Computed values

| crystal | symmetry | system | functional | remark | result |
|---|---|---|---|---|---|
| SiH3CH3 adsorbed on Co/Si-terminated CoSi(100) | - | - | r2SCAN+rVV10//rev-vdW-DF2 | the same calculation in rev-vdW-DF2 missed its lab check; the slab's lower magnetic state isn't used | adsorption energy, with more negative values meaning stronger binding -1.47 eV; formation energy taking CH$_4$(g), SiH$_4$(g) and H$_2$(g) as reference states -1.21 eV |
| gas-phase dissociative electron attachment e⁻ + HfCpCl2 → HfCl2 + Cp⁻ | - | - | PBE0-D3(BJ)//ωB97X-D3(BJ) | not checked against measurements | thermochemical threshold at 0 K 2.95 eV |
| gallium sesquioxide | C2/m, No. 12 | monoclinic β-gallia structure with a > c > b and β = 104°, tensile loading in the [101] direction, all other stresses zero | DFT (PBEsol) | the same calculation in r2SCAN missed its lab check | ideal tensile strength (ITS, first local maximum in true stress) 11.8 GPa |
| amorphous In-Ga-Zn oxide (In:Ga:Zn = 4:1:1) | - | O atom (neighbours In at 2.06 Å (which has 5 O), In at 2.09 Å (5 O), In at 2.11 Å (5 O)), defect-free, quenched sample 1 | HSE06 ΔSCF on r2SCAN geometries | not checked against measurements; a learned potential made the glass | O 1s core-level shift (CLS) from the mean O binding energy in the pristine film -0.47 eV |
| gaseous TiCl2(NSi2H6) | - | name: dichloro(disilylamido)titanium | ωB97M-V//ωB97X-D3(BJ) | not checked against measurements | adiabatic ionization energy (AIE) including structural rearrangement of the cation 7.49 eV |
| CHC(ads) on CO-precovered Rh(111) with a CO areal density of 4.0 × 10^14 cm⁻² | - | in-plane cell area 1.01 nm² | rev-vdW-DF2 | - | net charge of the adsorbed species by Bader analysis -0.45 e; work-function difference between the surface with and without the adsorbate -0.26 eV; highest harmonic wavenumber of the adsorbate 3068 1/cm |
| Ni$_5$Al$_3$ | Cmmm, No. 65 | aluminum antisite on the nickel site paired with nickel interstitial, most stable such configuration identified, in the a < b setting | PBEsol + dilute-defect thermodynamics with r2SCAN vibrations | not checked against measurements | lg c$_d$ at thermal equilibrium, 400 °C, stoichiometric material, c$_d$ per lattice site -26.6; base-10 logarithm of the equilibrium number of defects per lattice site at 400 °C in off-stoichiometric material with 0.2 at.% excess aluminum -25.8; base-10 logarithm of the equilibrium number of defects per lattice site at 400 °C in off-stoichiometric material with 0.2 at.% excess nickel -27.4 |
| amorphous 4:2:3 indium-gallium-zinc oxide | - | Zn atom (bonded to 4 O at 1.92 to 2.18 Å), defect-free, melt-quenched sample 1 | HSE06 on r2SCAN geometries | such values missed their lab check; a learned potential made the glass | ⁶⁷Zn C_Q -25.3 MHz |